With Boltzmann equation in r2SCAN+U, we obtain for fresnoite-type Rb2V3O8 a wave-like tunneling fraction of the lattice thermal conductivity at 300 K from the Boltzmann transport equation with r2SCAN+U of 50.56 % and an average frequency-normalised phonon broadening at 300 K from r2SCAN+U Boltzmann transport calculations of 6.97 %.